AsLaNi (space group I41md); SevenNet-0 (machine-learned potential); bulk modulus: 98 GPa
Ni2CuIn (space group P4/mmm); DFT-HSE06; D(E) averaged from about 0.2 eV below to about 0.2 eV above E_F: 0.219 states/eV per atom; modulus of rigidity (Hill average): 63.29 GPa; VRH-averaged elastic modulus E: 165.9 GPa; elastic constant C11: 203.9 GPa; elastic constant C12: 106.3 GPa; elastic constant C13: 125.6 GPa
LiRuSiTa (space group F-43m); PET-MAD-S 1.6+D3(BJ) (machine-learned potential); bulk modulus: 194 GPa
CuSi2YZn (space group I-4m2); DFT-PBEsol; resistivity ρ at 300 K: 23.7 μΩ-cm
GeMoNbTi (space group P4mm); DFT-PBEsol; min. optical phonon freq. at Γ (imag. as negative): 154.1 cm⁻¹; phonon-limited in-plane resistivity ρ_ab at 300 K: 22.95 μΩ-cm; 300 K lattice-scattering resistivity along c: 36.67 μΩ-cm; electron-phonon coupling strength λ: 0.414; electronic mean free path ℓ at 300 K: 4.708 nm
AuWZr2 (space group Fm-3m); DFT-HSE06; formation energy from the elements: -0.09 eV per atom
Li3Nb4 (space group P6/mmm); MACE-MPA-0 (machine-learned potential); min. optical phonon freq. at Γ (imag. as negative): 41.53 cm⁻¹
B5PAs3Sb (space group R3m); DFT-PBEsol; m_e*: 0.32 m_e
GeNi2SbY (space group I4mm); DFT (LDA); V/N: 16.8 Å³/atom
BaLa2Au (space group P4mm); DFT-HSE06; θ_D^el: 136.8 K
MoV3 (space group P4/mmm); DFT-HSE06; calculated band-gap energy: 0.00 eV
CdMgS2Se2Zn2 (space group Pm); PET-MAD-S 1.6+D3(BJ) (machine-learned potential); formation energy from the elements: -1.05 eV per atom